Computed values

ωB97M-V/SMD//B3LYP-D4 run on aqueous acid attack by H3O⁺ on cluster-modeled SiO2 (Si(OSiH3)2(OH)-OSiH3) with hydrolytic Si-O bond rupture, explicit solvation by 3 further H2O, 1 mol dm⁻³ etchant, by an associative mechanism (remark: this method missed its lab check; probably too high, as the hydronium must stay beside the bond) finished: overall free-energy barrier ΔG‡ (25 °C, largest climb from the reactants or any earlier minimum) = 88.2 kJ/mol, log10 of the Eyring rate constant per bond (s⁻¹) at 25 °C and 1 M etchant = -2.7, log10 of the bimolecular Eyring rate constant per bond (L mol⁻¹ s⁻¹, 25 °C, dilute limit) = -2.7
ωB97M-V/SMD//B3LYP-D4 run on aqueous oxidation of the Si-Si bond of Si(OSiH3)(SiH3)(OH)-SiH3 (a cluster model of silicon with oxygen) by peracetic acid, 3 more waters included explicitly, 1 mol dm⁻³ etchant, oxidation proceeds stepwise (remark: this method missed its lab check) finished: overall free-energy barrier ΔG‡ (25 °C, largest climb from the reactants or any earlier minimum) = 81.4 kJ/mol, log10 of the Eyring rate constant per bond (s⁻¹) at 25 °C and 1 M etchant = -1.5, log10 of the bimolecular Eyring rate constant per bond (L mol⁻¹ s⁻¹, 25 °C, dilute limit) = -1.5
ωB97M-V/C-PCM//B3LYP-D4 run on the aqueous cleavage of the Si-N bond of Si(OH)2-NH in the ring Si(OH)2NH(SiH2NH)2 (a cluster model of silicon nitride) by water (helped by H3PO4), 3 further explicit waters, etchant at 1 mol/L, an alternative to the lowest path found, associative path (remark: this method missed its lab check; ωB97M-V's Si-N barriers are far below those from measured etch rates) finished: overall free-energy barrier ΔG‡ (25 °C, largest climb from the reactants or any earlier minimum) = 46.3 kJ/mol
ωB97M-V/C-PCM//B3LYP-D4 run on aqueous Si-Ge scission with HCl as the etching species (Si(GeH3)(OH)2-GeH3 cluster for SiGe), 3 additional explicit water molecules, 1 M preassociated etchant, direct pathway without adduct formation (remark: this method missed its lab check; ωB97M-V's barriers for Ge and SiGe are far above those from measured etch rates) finished: overall free-energy barrier ΔG‡ (25 °C, largest climb from the reactants or any earlier minimum) = 103.2 kJ/mol, log10 of the per-bond transition state theory rate in s⁻¹ at 25 °C with 1 M preformed etchant complex = -5.3